First-principles data

With DFT-PBEsol, we obtain for one Ir adatom at the A step of Ti(0001), the step with a square microfacet (remark: the same calculation in r2SCAN+rVV10 missed its lab check on barriers; the adatom is metastable, as it's lower once it enters or rearranges the surface) an E_ES (hopping), descent saddle relative to terrace saddle of 0.232 eV and a Schwoebel barrier for exchange at the step edge (descent saddle less terrace saddle) of -0.009 eV.